Simulation summary

r²SCAN+rVV10 run on hydroxylated α-cristobalite SiO2(101) with 4.9 single silanols per nm², etch step (*NH)(*O)2SiF + H2O(g) → (*O)2SiF(OH)···*NH2 (H2O adding across the Si-N back bond; NH in place of one of the site's O neighbours), 1.63 nm² cell (remark: not checked against measurements) finished: E_ads of the reactant prior to reaction (more negative = stronger binding) = -0.68 eV, ΔE_rxn (separated reactants → product) = -0.24 eV
ωB97X-D3(BJ) run on the gas-phase protolysis Ir(EtCp)(CO)2 + HCl → IrCl(CO)2 + EtCpH, EtCpH: 1-ethylcyclopentadiene finished: interatomic distance R(Ir-Cl) of the newly created bond in the first product = 2.23 angstrom, Mayer's bond order for the new iridium-chlorine bond in the first-listed product = 0.98, q_Ir (Hirshfeld, product 1) = 0.11 e, newly formed H–C bond distance in product 2 = 1.11 angstrom, Mayer bond index for the H-C bond formed in the second product = 0.92
r2SCAN run on Zr (P63/mmc, No. 194), in shear on (0001) along [1-100], other stresses relaxed finished: minimum phonon frequency over q-points commensurate with a small supercell at a shear strain of 15.8% (excluding acoustic modes at Γ, imaginary given as negative) = 1.19 THz
B3LYP-D4/C-PCM run on fourth transition state in the aqueous cleavage of the Si-N bond of Si(NH2)2(OH)-N(SiH3)2 (a cluster model of silicon nitride) by H3PO4 with H3O⁺, 3 further explicit waters, etchant at 1 mol/L, its parts already together, associative path; at this point: H transfer finished: internuclear distance of the scissile Si–N bond to the leaving group = 1.910 angstrom, absolute value of the imaginary frequency = 891 cm⁻¹